First-principles data

Formula & Symmetry & System & Method & Remark & Result \\
\hline
monoclinic HfZrO$_{4}$ & #7 & Zr-site vacancy, net magnetization 0 μB (q = 0), 1 μB (q = -1) & DD-r2SCAN & the same atoms are lower as another defect; a lower electronic state was found; such values missed their lab check & vertical emission energy if radiative (electron capture at charge 0) 0.30 eV \\
wurtzite AlN & #186 & N-site vacancy, net magnetization 1 μB (q = +2), 0 μB (q = +1) & HISS & such values missed their lab check & vertical emission energy if radiative (electron capture at charge +2) 3.82 eV; vertical photoionization energy (electron release from charge +1) 6.33 eV; vertical emission energy if radiative (hole capture at charge +1) 0.29 eV; vertical photoionization energy (hole release from charge +2) 2.80 eV \\
beta-Ga$_{2}$O$_{3}$ & #12 & Li incorporated on the Ga sublattice, 4-fold O-coordinated Ga site, mean distance 1.84 Å, total magnetic moment 2 μB for q = 0 and 1 μB for q = -1 & r²SCAN & such energies were too low in their lab check & vertical emission energy if radiative (electron capture at charge 0) 1.58 eV \\
c-Si & - & B-In pair (B$_\text{Si}$–In$_\text{Si}$), net magnetization 0 μB (q = 0), 1 μB (q = -1) & DD-r2SCAN & the spin is unsure; such values missed their lab check & vertical emission energy if radiative (electron capture at charge 0) 0.82 eV; vertical photoionization energy (electron release from charge -1) 1.01 eV; vertical emission energy if radiative (hole capture at charge -1) 0.13 eV; vertical photoionization energy (hole release from charge 0) 0.32 eV \\
4H-SiC & - & Cl-vacancy pair (Cl$_\text{C}$–V$_\text{C}$), kk configuration on C sites, total magnetic moment 0 μ_B for q = +3 and 1 μ_B for q = +2, metastable configuration for q = +3 & HSE06 & such energies were too low in their lab check & vertical emission energy if radiative (electron capture at charge +3) 1.53 eV; vertical photoionization energy (electron release from charge +2) 2.74 eV; vertical emission energy if radiative (hole capture at charge +2) 0.40 eV; vertical photoionization energy (hole release from charge +3) 1.61 eV \\
monoclinic HfO2 & P21/c & Ir on Hf's site, net spin 0 μB at charge -1 and 1 μB at charge -2 & DD-r2SCAN & a lower electronic state was found; one charge is never the lowest (negative U); the host also self-traps holes; such values missed their lab check & vertical emission energy if radiative (hole capture at charge -2) 1.78 eV \\
beta-Si$_{3}$N$_{4}$ & - & Ag incorporated on the Si sublattice, net magnetization 2 μB (q = -1), 1 μB (q = -2) & HISS & such values missed their lab check & vertical emission energy if radiative (electron capture at charge -1) 3.75 eV; vertical photoionization energy (electron release from charge -2) 5.04 eV; vertical emission energy if radiative (hole capture at charge -2) 1.59 eV; vertical photoionization energy (hole release from charge -1) 2.87 eV \\
alpha-Al$_{2}$O$_{3}$ & #167 & Ir incorporated on the Al sublattice, net magnetization 3 μB (q = +3), 2 μB (q = +2) & DD-r2SCAN & such values missed their lab check & vertical emission energy if radiative (electron capture at charge +3) 8.11 eV; vertical photoionization energy (hole release from charge +3) 2.04 eV \\
wurtzite GaN & #186 & Li incorporated on the Ga sublattice, net magnetization 3 μB (q = +1), 2 μB (q = 0) & r²SCAN & the same atoms are lower as another defect; the spin is unsure; one charge would lose its carrier to a band; such energies were too low in their lab check & vertical emission energy if radiative (electron capture at charge +1) 2.26 eV; vertical photoionization energy (hole release from charge +1) 0.11 eV \\
alpha-quartz SiO$_{2}$ & - & Pd incorporated on the Si sublattice, total magnetization (μB): 1 for q = -1, 0 for q = -2, metastable minimum for q = -2 & HSE06 & a lower electronic state was found; a lower state was found; such energies were too low in their lab check & vertical emission energy if radiative (electron capture at charge -1) 1.33 eV; vertical photoionization energy (electron release from charge -2) 3.90 eV; vertical emission energy if radiative (hole capture at charge -2) 3.92 eV; vertical photoionization energy (hole release from charge -1) 6.49 eV \\
monoclinic ZrO$_{2}$ & - & Ru incorporated on the Zr sublattice, net magnetization 1 μB (q = -1), 0 μB (q = -2) & HSE06 & the host also self-traps holes; such energies were too low in their lab check & vertical emission energy if radiative (hole capture at charge -2) 3.06 eV; vertical photoionization energy (hole release from charge -1) 4.86 eV \\